Simulation summary

Compound, Space group, Case, Method, Result
orthorhombic calcium zinc sulfide (Ca₃Zn₂S₅), Pnma, (0 0 1) face, r2SCAN meta-GGA, surface energy γ 1.1 J/m²
orthorhombic hafnium indium nitride (Hf₃InN), Cmcm, -, r2SCAN meta-GGA, ΔHf -1.0 eV atom⁻¹
tetragonal magnesium aluminum telluride (MgAl₂Te₄), I4̄, -, r²SCAN+rVV10, calculated density 4.33 g/cc; decomposition energy ΔEd (compound minus competing phases) -19 meV atom⁻¹; atomisation energy per atom 3.45 eV atom⁻¹
hexagonal Zr₁₈Nb₅Mo₃Co₂ intermetallic, P6̄m2, -, r2SCAN meta-GGA, bulk modulus B 124 GPa
tetragonal iron gallium germanide (Fe₂GaGe), I4/mmm, -, r2SCAN meta-GGA, spin-spiral energy gain over the lowest collinear state 0.0 meV per magnetic atom; turn angle per unit length of the magnetic spiral 0 ° per nm; deviation from collinearity of the nearest mutually rotated spins in the spin spiral 0.00 °; share of the cost of twisting the spins removed by exchange frustration 60 %
hexagonal Li₃Mo₄O₅N₃, P6₃mc, -, r²SCANh, ΔHf -1.6 eV atom⁻¹
hexagonal Nb₂Fe₃Zn intermetallic, P6₃/mmc, -, r2SCAN meta-GGA, net magnetic moment μ 0.0 μB/atom
orthorhombic Sr₂Sn intermetallic, Pnma, "temperature: 300, carriers: electrons, doping: 19", AMSET in r²SCAN with spin-orbit coupling, AMSET-calculated electron mobility μe at 300 K 143 cm² V⁻¹ s⁻¹; Seebeck coefficient calculated with AMSET at 300 K and an electron concentration of 10¹⁹ cm⁻³ -171 uV/K; n-type PF_max at 300 K calculated with AMSET 14.3 μW/(cm K²)